Computed values

geikielite (MgTiO3) (space group R-3) by derived from the RPA on formation and cohesion (on r2SCAN's orbitals) → ΔE$_f$ per O atom (RPA) -5.32 eV
KReO4 (space group I41/a) by derived from the RPA on formation and cohesion (on r2SCAN's orbitals) → ΔE$_f$ per O atom (RPA) -2.93 eV
ilmenite-type ZnTiO3 (space group R-3) by derived from the RPA on formation and cohesion (on r2SCAN's orbitals) → ΔE$_f$ per O atom (RPA) -4.37 eV
Hf$_3$ZrO$_8$ (space group I$\bar{4}$2m) by derived from the RPA on formation and cohesion (on r2SCAN's orbitals) → ΔE$_f$ per O atom (RPA) -5.57 eV
Mg$_7$Hf(BO$_3$)$_6$ (space group R$\bar{3}$) by derived from the RPA on formation and cohesion (on r2SCAN's orbitals) → ΔE$_f$ per O atom (RPA) -5.26 eV
Al$_2$GeO$_5$ (space group Cmcm) by derived from the RPA on formation and cohesion (on r2SCAN's orbitals) → ΔE$_f$ per O atom (RPA) -4.46 eV
BiInO$_4$ (space group Cmmm) by derived from the RPA on formation and cohesion (on r2SCAN's orbitals) → ΔE$_f$ per O atom (RPA) -1.93 eV
cubic silver molybdate by derived from the RPA on formation and cohesion (on r2SCAN's orbitals) → ΔE$_f$ per O atom (RPA) -2.08 eV